DFT results

At the r²SCAN level, an In atom (neighbours O at 2.09, 2.16, 2.16, 2.18, 2.18 and 2.52 Å; nearest metal Ga at 3.06 Å) in amorphous InGaZnO4 of low density (5.53 g/cm³) (defect-free, quenched sample 6) (remark: not checked against measurements; a learned potential made the glass) shows an initial-state In 1s core-level binding energy shift relative to the In average in the defect-free film of -0.05 eV.